{"formula": "ZnGaAsS", "sg": "R3m, No. 160", "case": "(0001) biaxial strain, ε = +1.6%", "xc": "HSE06 hybrid DFT", "lattice strain perpendicular to the (0001) planes [%]": -0.770}
{"formula": "cadmium metastannate", "sg": "R-3c, No. 167", "case": "(0001) biaxial strain, ε = +1%", "xc": "r2SCAN meta-GGA", "lattice strain perpendicular to the (0001) planes [%]": -0.965}